First-principles data

- Be2MgTe3 (Cmc21): a search for surface states (r2SCAN+rVV10) (remark: may differ on a face or cut of like energy) calculated part of the gap that surface states fill 0.17 eV, calculated reach of filled surface states into the gap 0.00 eV, calculated reach of empty surface states into the gap 0.17 eV
- Al3FeAc4O12 (Im-3m), ion: H, by: interstitial, directions: 3: r2SCAN (on a learned potential's structures, which DFT didn't relax again where its forces were small, with any size correction from that potential's own relaxations) (remark: here with no correction for the supercell's size) migration barrier for interstitial H in all three directions 0.24 eV
- Sc2Ti2O7 (C2/m), (20-1) surface: r2SCAN surface energy 1.10 J/m2
- Cm3TaO7 (Pnma): r2SCAN largest atomic moment 6.43 μB, magnetisation 0.00 T, lead of parallel spins over the best other order -21 meV per magnetic atom
- Zn2TlLiS4 (I-42m): r2SCAN+rVV10 bulk modulus 58 GPa
- Cu2SiO3 (C2/c): r2SCAN volume 12.9 Å³/atom
- PbO (P4/n): HSE06+D3 energy of formation -1.02 eV/atom; vs experimental value: PbO (phase not stated): formation enthalpy -219 kJ/mol (298 K)
- Mo3S7Br4 (R-3m): r2SCAN+D4 net moment 0.00 μB/atom